Calculated properties

Zr-Au-Ag compound Zr2AuAg (Pmmm, #47)
functional: PET-OMat-S (machine-learned potential)
remark: doubtful: it relaxed to a cell whose proportions differ from the given one's by over 8%
heat of formation: -0.27 eV/atom

In2GaAs3 (indium gallium arsenide) (P3m1, #156)
functional: PET-OMat-S (machine-learned potential)
heat of formation: -0.24 eV/atom